compound & space group & theory & result & measured \\
\hline
C11b NbSi₂ & - & DFT (PBEsol) & ρ_calc 5.70 g cm⁻³; energy above the lowest-energy combination of other phases 105 meV per atom; DOS at the Fermi level 0.31 per eV per atom & NbSi2 (hexagonal, P6222): density = 5.45 g/cm³ \\
Cu15In4CrS20 & I-4 & r2SCAN+rVV10 & ρ_calc 4.70 g cm⁻³; energy above the lowest-energy combination of other phases 24 meV per atom; cohesive energy per atom 3.91 eV/atom; DOS at the Fermi level 0.69 per eV per atom & - \\
LiPd2Be13B2 & Amm2 & DFT (r2SCAN) & ρ_calc 3.85 g cm⁻³; cohesive energy per atom 4.17 eV/atom; DOS at the Fermi level 0.156 per eV per atom & - \\
Co₂LuSi₂ & I4/mmm & DFT (r2SCAN) & ρ_calc 8.34 g cm⁻³; energy above the lowest-energy combination of other phases -86 meV per atom; cohesive energy per atom 5.37 eV/atom; DOS at the Fermi level 0.39 per eV per atom & - \\